Calculated properties

We ran HSE on an Al_Hf center in m-HfO2 (charge -1) and found that its d_NN(Al–O) is 1.85 angstrom, its Al–O stretching force constant for the nearest O atom is 5.3 eV/Å², its distance between Al and its 2nd closest neighboring O atom is 1.92 angstrom, its Al–O stretching force constant for the 2nd nearest O atom is 2.9 eV/Å², its d(Al–O) for the 3rd nearest O atom is 1.95 angstrom and its Al–O stretching force constant for the 3rd nearest O atom is 0.9 eV/Å².